Simulation summary

Calculations on Pt<sub>2</sub>TiSe<sub>6</sub> [P-3m1] with PBE (remark: doubtful: it includes the strain energy of another functional's geometry) yield a formation energy per atom of -0.60 eV atom⁻¹.